Simulation summary

PBEsol run on orthorhombic SnNa2I4 (space group Cmmm) finished: cell volume per atom = 37.2 Å³/atom
PBEsol run on Na2MnS2 (space group Ibam) (remark: not the ground state) finished: cell volume per atom = 21.4 Å³/atom